[r²SCAN] Al at the Σ3 (111)[1-10] symmetric tilt grain boundary of bcc Mo, solute concentration at the boundary of 1 atom/0.69 nm² (remark: not checked against measurements): segregation energy to the free surface, referenced to a substitutional solute in bulk Mo, most favourable site on either fracture surface (negative favours segregation) = -0.71 eV
[LAK on r2SCAN+rVV10 geometries] 2H-WS2 (P63/mmc) with N on 6.25% of the S sites (2.3×10²¹ cm⁻³), bulk layered crystal, periodic array of neutral dopants, at the undoped r2SCAN+rVV10 lattice, no spin-orbit coupling (remark: not checked against measurements; its carriers are neither clearly free nor bound): ΔEC on doping, lowest sublevel of the split edge = 0.071 eV, Bloch spectral weight of the lowest-lying level of the split CB edge = 38 %, energy shift on doping of the second-lowest component of the split conduction band minimum = 0.210 eV, spectral weight of the second-lowest sublevel of the split CBM = 22 %, shift ΔE of the third-lowest CBM-derived level upon doping = 0.279 eV, spectral weight of the third-lowest level into which the conduction band edge splits = 22 %
[r²SCAN] amorphous oxide with a metal composition of In:Ga:Zn = 1:3:2, O atom (bonded to 2 Ga and 2 Zn; 3.77 Å from the defect) at interstitial H (charge +1; as a hydroxyl; nearest metals Ga at 2.5 Å, Ga at 2.6 Å, In at 2.9 Å, In at 3.3 Å and Zn at 3.5 Å) (remark: not checked against measurements; a learned potential made the glass; without the cell's charged background, about 0.2 eV higher per unit of positive charge; with the core hole its sign may differ): O 1s BE shift (initial state only) vs. mean O BE of the defect-free film = 0.29 eV, initial-state oxygen 1s core-electron binding energy minus that of the same atom without the defect = 0.17 eV
[CCSD(T)//ωB97X-D3(BJ)] gas-phase ion-pair formation e⁻ + Bi(vinyl)2 → Bi(vinyl)⁺ + C2H3⁻ + e⁻ (remark: not checked against measurements): thermodynamic energy threshold E_thr at 0 K = 8.94 eV
[a mean-field microkinetic model on RPBE//rev-vdW-DF2 (worse than guessing on published processes)] thermal ALD of IrSi on Si-terminated IrSi(011) (axes b < a < c) from Ir(CH2CHCH2)3, then SiH4, doses: 10 Pa for 2 s then 100 Pa for 10 s, with 5 s purges (remark: this model missed its lab check; growth from the precursor alone may be false; the model has no sink for the precursor's carbon, so any that stays limits growth; no growth of IrSi; that may be false, as this functional puts deposition too far uphill): net Ir loading per cycle at T = 200 °C = 0.00 atoms/nm², net Si loading per cycle at T = 200 °C = 0.00 atoms/nm², net Ir loading per cycle at T = 300 °C = 0.00 atoms/nm², net Si loading per cycle at T = 300 °C = 0.00 atoms/nm², net Ir loading per cycle at T = 400 °C = 0.00 atoms/nm², net Si loading per cycle at T = 400 °C = 0.00 atoms/nm²
[scalar-relativistic ωB97M-V] an isolated pair of neutral La and Ta atoms, lowest electronic state found, head-on collision, by centre-of-mass energy (remark: not checked against measurements; lacks spin-orbit coupling, which matters here): apsis of the collision at 1 eV = 1.935 angstrom, apsis of the collision at 3 eV = 1.861 angstrom, apsis of the collision at 10 eV = 1.708 angstrom, apsis of the collision at 30 eV = 1.511 angstrom, apsis of the collision at 100 eV = 1.250 angstrom, apsis of the collision at 300 eV = 1.003 angstrom
[B3LYP-D4/C-PCM with no outer waters] aqueous [Ge(H2O)4]²⁺, distorted seesaw, singlet: O-H bond distance (most positive H) = 0.976 angstrom, E_ZPE = 257.7 kJ mol⁻¹, coordination number of the Ge center = 4
[PBE0-D3(BJ)//ωB97X-D3(BJ)] pre-addition complex of WOF4 with NH3 en route to W(NH2)(OH)F4 in the gas phase, total electron spin 0 (remark: not checked against measurements): 298 K enthalpy referenced to the isolated reactants = -67.5 kJ mol⁻¹
[r2SCAN+rVV10//rev-vdW-DF2] cyclo[CH(SiI3)CHCHCHCH](ads) → cyclo[CH(SiI2)CHCHCHCH](ads) + I(ads) over Si-terminated NiSi2 (111) (remark: the same calculation in rev-vdW-DF2 missed its lab check): activation energy from the adsorbed reactant = 0.93 eV, apparent activation energy relative to the gas-phase reactant = -0.91 eV
[HSE06 on r2SCAN geometries] Ru dissolved interstitially in a-SiCN:H with 21% H, total charge -1, EF halfway between the band edges, sample mean over cells with the metal at each cell's lowest-energy site (remark: not checked against measurements; the glass is a bond-switching model; the guest binds to a flaw of the glass in some cells; the glass settled further in some cells): insertion energy relative to an isolated Ru atom = -5.13 eV
[r²SCAN] amorphous InGaZnO4 (cooled at 270 K/ps), In atom (neighbours O at 2.02, 2.03, 2.15, 2.32 and 2.42 Å; nearest metal In at 3.12 Å; 2.77 Å from the defect) at an O vacancy (charge +1; the missing O was bonded to 3 In and 1 Ga; nearest metals In at 2.1 Å, In at 2.3 Å, Ga at 2.7 Å, In at 2.8 Å and In at 3.6 Å) (remark: not checked against measurements; a learned potential made the glass; it may ionize in a larger cell; this method's Ga and In couplings were 30 to 70% too small in two measured radicals; the isotropic part lacks core polarization; this form is never the stable one in HSE06): isotropic ¹¹⁵In HFCC = 239 MHz, principal ¹¹⁵In hyperfine coupling constant of least magnitude = 237 MHz, ¹¹⁵In hyperfine interaction along the principal axis of second-strongest coupling = 239 MHz, principal value of A(¹¹⁵In) with the largest magnitude = 241 MHz
[r²SCAN] B segregated to the coincidence interface between Mo(110) and body-centered cubic Ta(110), most stable solute site, one solute atom every 0.63 nm², 9:8 match of surface cells, rotated 19.5°, Ta strained 1.1% and 1.1% in-plane (remark: an idealized interface, with no sites tried inside the Ta; an atom of the conductor has entered the other material): closest B-Mo separation at the solute atom = 2.40 angstrom, closest B-Ta separation at the solute atom = 2.42 angstrom, Bader charge on the B solute atom = -1.24 e, B solute Voronoi volume = 13.5 Å3